DFT results

ordered Sn0.625Ge0.375O (P4mm), ε_biax = +0.75% in the (001) plane | rev-vdW-DF2 | volume per atom: 16.7 Å3/atom
CaSc2O4 (Pnma), under uniaxial strain of +4.5% in the [010] direction | PBEsol | directional harmonic mean hole mass ⟨1/mh*⟩⁻¹: 1.769 m_e | energy relative to the unstrained structure: 19.74 meV/atom | σ (uniaxial, tension positive): 11.93 GPa
Hf2ZrVO8 (P-42m) | PBEsol | volume per atom: 10.6 Å3/atom
Fe4NiGa2 (R-3m), ε_biax = -0.75% in the (0001) plane | r2SCAN | net magnetization: 1.42 μB per atom